crystal & symmetry & method & N(E) within ~0.4 eV of E$_F$ [states/eV per atom] \\
\hline
Zr3Ti2Si3 & Cmcm & r2SCAN & 0.785 \\